Calculated properties

formula; space group; system; theory; result
Cu₆AgAu₅; C2/m; -; r²SCAN; average volume per atom 14.5 Å3/atom
η2-CuAl; C2/m; (001) surface; r²SCAN; electron work function 4.25 eV
Mg2Sc2Ti2O9; P-3c1; -; HSE; calculated energy band gap 4.86 eV
C14 MoBe₂; P6₃/mmc; -; r²SCAN; average volume per atom 10.4 Å3/atom
Rb₃Mg₃H₂Br₇; Cmcm; -; r2SCAN+rVV10; "EST(h⁺) 1.29 eV; position of the hole polaron level relative to the valence band edge 3.95 eV"
(H₃O)Ti₂O₃(HF)F₃·2H₂O; P2₁; -; HSE; calculated smallest direct gap 3.82 eV
IrCu(0001) surface; R3̄m; slab: large; r²SCAN; "N adsorption energy (r2SCAN) -0.60 eV; O adsorption energy (r2SCAN) 0.26 eV; r2SCAN-calculated ΔΔE_ads(N − O) -0.85 eV"
SrPt₃O₆(101̄) surface; C2/m; -; r²SCAN; electron work function 5.40 eV
NaLa₂SbO₆(011) surface; P2₁/c; -; r²SCAN; ionization potential 4.49 eV
ReMn₃Co₈Ge₄; Pm3̄m; -; r²SCAN; ΔHf -0.18 eV per atom
Y₅Ge₃C(101̄2) surface; P6₃/mcm; -; r²SCAN; electron work function 3.33 eV
W₂TeSe₃; P6₃/mmc; -; r2SCAN+rVV10; average volume per atom 22.1 Å3/atom